formula  case  method  remark  result
free-standing (001) slab of polar orthorhombic (Pca21) HfO2 with 6 cation layers  NH-for-O substitution on both sides, 2 per side per 26 Å² cell, polar c-axis, sides named by the as-cut polarization direction  r²SCAN+rVV10  not checked against measurements; the film left that phase as it relaxed, and what it became depends on the search  mean M–(μ_3-O) bond distance on the face with positive bound charge 2.05 Å; mean net Bader charge of O coordinated to 3 metal atoms at the positive polar face -1.28 e
slab model of the tetragonal ZrO2 (100) surface (P42/nmc, free-standing, 16 cation layers)  pristine surface, indexed using lattice parameters 3.6, 3.6 and 5.2 Å  r²SCAN+rVV10  not checked against measurements  average bond length of 3-fold coordinated surface O 2.16 Å; Bader partial charge averaged over surface oxygen atoms bridging 3 cations -1.32 e
free-standing (011) slab of monoclinic (P21/c) Hf0.5Zr0.5O2 with 8 cation layers  Hf planes alternating with Zr planes, H2O coverage: 2 per 38 Å² cell on each face  r²SCAN+rVV10  not checked against measurements; sensitive to the arrangement of H  avg. O bond length (O CN = 3, lower-E_vac side) 2.09 Å; average QTAIM atomic charge of O coordinated to 3 cations at the surface with the lower vacuum level -1.31 e; average bond length of OH bonded to 1 cation on the surface with the lower vacuum level 1.99 Å; average Bader charge of OH bonded to 1 cation on the surface with the lower vacuum level -0.67 e; ⟨d(OH–cation)⟩ for OH shared by 2 cations (lower-vacuum-level surface) 2.13 Å; average Bader charge of OH bridging 2 cations on the termination with the lower vacuum level -0.67 e